| Compound | Symmetry | System | Method | Remark | Result | lab value |
|---|---|---|---|---|---|---|
| ferroelectric HfO2 (space group Pca2_1) doped with lanthanum at 12.5% of the cation sites in clusters of neighboring atoms and compensated by vacancies at 3.12% of the oxygen sites | - | no applied stress, Hf28La4O62 model cell, single-domain crystal, axis convention: 1 the longest axis, 3 parallel to P on the fluorite-referenced branch | DFT (r2SCAN) | not checked against measurements; the polar phase is strongly distorted | elastic constant C44 64 GPa; elastic constant C55 63 GPa; elastic constant C66 96 GPa | - |
| H-transfer step from adsorbed CHCHC to the Ru(0001) surface, CHCHC* → CCHC* + H* | - | - | harmonic transition-state theory on rev-vdW-DF2 | this method missed its lab check on barriers | log10 of the forward rate constant in s⁻¹ (200 °C) 7.6; log10 of the forward rate constant in s⁻¹ (300 °C) 8.6; log10 of the forward rate constant in s⁻¹ (400 °C) 9.3; log10 of the backward rate constant in s⁻¹ (300 °C, per site at unit coverages) 8.4 | - |
| Ir(111) surface with a 1/4 ML (2×2) oxygen overlayer in fcc hollow sites | - | N atom (in C6H14NSi; bonded to 2 C and Si) of reacted SiH3(NiPr2) (split into C6H14NSi (on Ir and O), 2 × H (on Ir) and OH (with O from the slab, with no bond to the surface)), θ = 0.98 nm⁻² | r²SCAN ΔSCF on r²SCAN+rVV10 geometries | not checked against measurements; other products may be lower | core-level N 1s binding-energy shift (relative to N bonded to 2 C and Si in gaseous SiH3(NiPr2), after adding the adsorbate-free surface's work function) -0.58 eV; initial-state part of the N 1s shift (relative to N bonded to 2 C and Si in gaseous SiH3(NiPr2), after adding the adsorbate-free surface's work function) 1.48 eV; final-state (screening) part of the N 1s shift (relative to N bonded to 2 C and Si in gaseous SiH3(NiPr2), after adding the adsorbate-free surface's work function) -2.06 eV | - |
| 4H-SiC | P63mc | interstitial C, net spin 0 μB at charge +2 and 1 μB at charge +1 | hybrid DFT (HSE06) | such barriers missed their lab check, and real ones can be far lower | Marcus capture barrier (electron capture at charge +2) 1.20 eV; classical capture barrier from the configuration-coordinate curves (hole capture at charge +1) 0.11 eV; Marcus capture barrier (hole capture at charge +1) 0.10 eV | - |
| amorphous InGaZnO4 of low density (5.53 g/cm³) | - | O atom (bonded to 2 Ga and 1 Zn; 2.91 Å from the defect) (the lower in coupling of 2 such) at an O vacancy holding one H (charge -1; as H on metal; the missing O was bonded to 1 Ga and 2 Zn; nearest metals Ga at 1.6 Å, Zn at 2.4 Å, Zn at 2.8 Å, Zn at 3.3 Å and Ga at 3.3 Å) | LAK on r²SCAN geometries | such values missed their lab check; a learned potential made the glass; metals trap two of the electrons, and in HSE06 such forms are almost never as stable as charge +1 | quadrupole coupling C_Q of ¹⁷O 4.69 MHz | - |
| clean RuAl(110) | - | Nb atom (in Cl3Nb; bonded to 3 Cl, and to 2 Ru and 2 Al of the surface) of reacted NbCl5 (split into Cl3Nb (on Al and Ru) and 2 × Cl (on Al and Ru)), θ = 1.00 nm⁻² | RPBE ΔSCF on r²SCAN+rVV10 geometries | not checked against measurements; other products may be lower; less sure for a transition metal in a compound | core-level Nb 3d5/2 binding-energy shift (relative to Nb bonded to 5 Cl in gaseous NbCl5, after adding the adsorbate-free surface's work function) -5.25 eV | - |
| freestanding (210)-oriented film of rocksalt MgO (Fm-3m, 16 cation layers thick) | - | 2×1 supercell, 2 HF adsorbed on each surface per 39 Å² cell | r²SCAN+rVV10 | not checked against measurements | spacing between cation layers 7 and 8 (counted from the surface, mean of both faces) 0.931 Å; spacing between cation layers 8 and 9 (counted from the surface, mean of both faces) 0.941 Å | - |
| indium(III) phosphide (InP) | - | Te-for-P substitution | HSE06 + a hydrogenic model with r²SCAN's band mass | this method missed its lab check | transition level above valence band (+1/0) 1.42 eV; transition level below conduction band (+1/0) 0.00 eV | InP (F-43m): defect level below the conduction band 7 meV (for Te, donor) |